Crystal & Case & Functional & Remark & Result \\
\hline
amorphous oxide with a metal composition of In:Ga:Zn = 1:2:1 & Zn atom (bonded to 5 O at 1.92 to 2.37 Å), no defects, quench #3 & HSE06 on r²SCAN geometries & such values missed their lab check; a learned potential made the glass & C_Q(⁶⁷Zn) -19.0 MHz \\
an O vacancy in amorphous In-Ga-Zn oxide (In:Ga:Zn = 4:2:3) & 168-atom sample no. 2 & HSE06 + transition-state theory with r²SCAN prefactors & a learned potential made the glass; not checked against measurements & activation energy of the defect diffusion coefficient, charge +2, 100–400 °C 1.18 eV; log10 of the diffusion prefactor in cm²/s (charge +2, 100 to 400 °C) -1.0 \\
amorphous InGaZnO$_4$ quenched at 3 K/ps & O atom (neighbours Ga at 1.80 Å (which has 3 O), In at 2.16 Å (5 O), In at 2.18 Å (6 O); 2.92 Å from the defect) at an O vacancy (charge +1; the missing O was bonded to 2 In and 1 Ga; nearest metals Ga at 1.7 Å, In at 1.9 Å, In at 2.4 Å, Zn at 3.2 Å and Zn at 3.3 Å) & HSE06 on r²SCAN geometries & a learned potential made the glass; this form is never the stable one in HSE06 & atomic s spin population ρ$_s$ in the PAW sphere 0.005 electrons; p spin population ρ$_p$ inside the atom's PAW sphere 0.060 electrons \\
OH adsorbed on hydroxylated α-Al2O3(0001), with 15.3 bridging OH per nm² & coverage 0.73 per nm², reacted: OH2 (with H from the surface, unbound) & rev-vdW-DF2//r²SCAN+rVV10 & not checked against measurements; other products may be lower & reactive adsorption energy relative to the gas-phase molecule (negative = exothermic) -1.16 eV \\
silicon (Si) & complex formed by a substitutional S impurity and a substitutional B impurity ($\mathrm{S_{Si}}$–$\mathrm{B_{Si}}$), charge 0, C3v symmetry, atom: the defect's B, with 3 Si as neighbours & r²SCAN & - & single-atom spring constant k$_{max}$ along the stiffest direction with all other atoms clamped 16.8 eV/Å²; self-force constant along the middle principal axis with the rest of the lattice frozen 16.3 eV/Å²; on-site force constant along the softest direction (all other atoms fixed) 3.98 eV/Å² \\
bare RuAl(110) surface & surface Ru atom (bonded to 6 Al and 4 Ru, and to S of the adsorbate; 0.1 Å above the adsorbate-free surface's top heavy atom; one of 2 alike) beside reacted COS (split into CO (on Ru) and S (on Al and Ru)), coverage = 1.00/nm2 & PBEsol ΔSCF on r²SCAN+rVV10 geometries & its lab check passed, but had no case like this; its calibration, in a metal, may not carry over; other products may be lower & Ru 3d5/2 core-electron binding energy (CEBE) from E$_F$ on a scale anchored to one measured line 278.98 eV \\
a-GaZnO (Ga:Zn = 5:1) & Ga atom (bonded to 5 O; 2.59 Å from the defect) at interstitial H (charge +1; as a hydroxyl; nearest metals Zn at 2.4 Å, Ga at 2.6 Å, Ga at 2.6 Å, Zn at 2.8 Å and Zn at 2.8 Å) & LAK on r²SCAN geometries & such values missed their lab check; a learned potential made the glass & ⁷¹Ga quadrupole coupling constant (C_Q) -16.7 MHz \\
gaseous Ni(CO)3(NH3)⁻ & doublet, in loosely held pieces, anion of: amminetricarbonylnickel & ωB97X-D3(BJ) & - & Hirshfeld partial charge on nickel -0.20 e; unpaired spin population on nickel from Hirshfeld analysis 0.10 \\